| compound | symmetry | case | theory | result |
|---|---|---|---|---|
| Cr1 Mo1 O12 W2 | P4 | - | DFT (PBEsol) | formation enthalpy -1.96 eV per atom |
| Pb2 Se3 Sn1 | P-3m1 | - | MACE-MPA-0 (machine-learned potential) | formation enthalpy -0.53 eV per atom |
| YCl | R-3m | sheet, 3 layers | r2SCAN+D3(BJ) | cleavage energy 0.23 J m-2 |
| Pt1 S1 Se7 Sn3 | Cm | - | DFT (PBEsol) | ρ 6.201 g/cm^3; nearest-neighbor distance averaged over all atoms 2.555 Å; a 12.92 Å; unit-cell parameter b 7.544 Å; length of lattice vector c 7.536 Å; β angle of the conventional unit cell 124.1 degrees |